1. half-Heusler IrNbGe, uniaxial [111] strain of +1.5%: rSCAN calculated smallest direct gap 1.381 eV
2. CuPtMg4 (I422): DFT-PBEsol resistivity times mean free path, ρλ (along c) 16.97 10⁻¹⁶ Ω m², Poisson's ratio (Hill average) 0.319
3. AlLuBr2Cl4 (P1): rVV10 formation energy -1.9 eV per atom
4. C54-titanium disilicide: DFT-r2SCAN resistivity at 300 K 11 μΩ cm [observed: resistivity = 15 μΩ cm (C54, approximate)]
5. Al6InP7 (R3m): PET-OMat-S+D3(BJ) (machine-learned potential) (remark: without LO-TO splitting) highest zone-center phonon frequency 479 cm⁻¹
6. BiAu3Se4 (C2/m): OFR2 formation energy -0.1 eV per atom
7. Hf2Pb3O7 (I4/mmm), cell parameters taken from Ba3Hf2O7: DFT-HSE06 (remark: without LO-TO splitting) highest zone-center phonon frequency 629 cm⁻¹
8. Rh2Ni (I4/mmm): PET-OMat-S (machine-learned potential) shear modulus (Hill average) 113.7 GPa, Young's modulus (Hill average) 291.5 GPa, elastic constant C11 383.0 GPa, elastic constant C12 127.6 GPa, elastic constant C13 174.6 GPa, elastic constant C33 287.8 GPa